Calculated properties

compound, symmetry, case, theory, remark, result, observed
diantimony tritelluride, No. 166, -, LDA, -, V/N 30.7 A^3/atom, -
Sc2Te3, Fddd, +1.2% shear strain between [100] and [001], PBEsol, -, energy relative to the unstrained structure 0.387 meV atom⁻¹; shear stress 0.367 GPa, -
Pd₅AuSn₃, No. 193, at 2.5 gigapascals, PBEsol, -, V/N 16.5 A^3/atom, -
Na₃BrI₂, No. 8, P1 ordering, PBEsol, -, crystallographic density D_x 2.755 g/cm^3; ⟨d_NN⟩ 2.915 angstrom; length of lattice vector a 8.373 angstrom; length of lattice vector b 14.57 angstrom; cell parameter along the c axis 8.415 angstrom; cell angle beta (conventional cell) 108.9 °, -
Mo4Ru5Al, P4/mmm, -, OFR2, -, DOS within ~0.2 eV of E_F 0.969 states/eV per atom, -
AuCuFe₂O₄, No. 187, "(0001) biaxial strain, ε = -1.2%", SCAN+rVV10, -, magnetization M 1.22 μ_B/atom, -
RuFeP₂, No. 11, -, PBEsol, -, magnetization M 0.06 μ_B/atom, -
CsCl-type CuZr, -, -, TPSS, -, DOS within ~0.2 eV of E_F 1.374 states/eV per atom; average electron speed at the Fermi level 3.001 10⁵ m/s, -
Sr₂AuGa, No. 38, -, HSE06, -, S-wave velocity of the polycrystalline material 1.367 km/s; Debye temperature from elastic constants 145.0 K, -
Nb2CoNiSi4, Pm, -, HSE06, -, DOS within ~0.2 eV of E_F 0.309 states/eV per atom, -
PS₃F, No. 7, -, PET-MAD-S 1.6+D3(BJ) (machine-learned potential), -, V/N 22.9 A^3/atom, -
rubidium tribromoplumbate, No. 167, -, PBEsol, -, calculated E_g^dir 1.961 eV, -
Ta₂Co, No. 140, uniaxial [001] strain of +0.8%, r²SCAN, -, strain averaged over the two transverse directions -0.220 %, -
InGa4As3P2, R3m, -, r²SCAN, -, crystallographic density D_x 4.953 g/cm^3; ⟨d_NN⟩ 2.421 angstrom; length of lattice vector a 4.004 angstrom; cell parameter along the c axis 49.30 angstrom; mean P-site bond distance (CN = 4) 2.410 angstrom, -
ordered MnHgS₀.₅Te₁.₅, No. 160, -, SevenNet-l3i5 (machine-learned potential), not the ground state, bulk modulus B 39 GPa, -
ZrRuCoGe, F-43m, -, r²SCAN-L, -, DOS within ~0.2 eV of E_F 0.378 states/eV per atom; average electron speed at the Fermi level 3.353 10⁵ m/s; spin polarization around the Fermi energy 98.05 %; largest atomic spin magnetic moment 0.995 Bohr magnetons, -
silicon(IV) oxide, No. 141, -, PBEsol, -, E_f -2.76 eV per atom, "SiO2 (α-quartz, P3121): formation enthalpy -911 kJ/mol, or -3.15 eV/atom (298 K)"
CrIr₃Ru₂, No. 38, -, r²SCAN, -, V/N 13.6 A^3/atom, -
Sr₂Au₂Bi, No. 65, -, r²SCAN, -, length of lattice vector a 4.743 angstrom; length of lattice vector b 15.46 angstrom; cell parameter along the c axis 3.885 angstrom; crystallographic density D_x 9.072 g/cm^3; ⟨d_NN⟩ 3.051 angstrom; minimum pair distance r_min around Au sites 2.797 angstrom, -
Mg₄La₂AuAg, No. 6, -, PET-OMat-S (machine-learned potential), -, V/N 25.1 A^3/atom, -
PuPt₂Si₂, No. 129, "+1.5% equibiaxial strain in (001), other strain components zero", PBEsol, not the ground state, ⟨d_NN⟩ 2.583 angstrom; d_min(Pu–first shell) 3.191 angstrom; d_max from Pu to its first coordination shell 3.284 angstrom, -
Sc₆BC, No. 10, -, PBEsol, -, V/N 19.7 A^3/atom, -
ZrSn3Se8, Cm, -, rev-vdW-DF2, -, V/N 26.2 A^3/atom, -
Na₂LiFeH₆, No. 164, parallel spins, PBEsol, -, DOS within ~0.4 eV of E_F 0.380 states/eV per atom; spin polarization around the Fermi energy -99.04 %; largest atomic spin magnetic moment 1.085 Bohr magnetons, -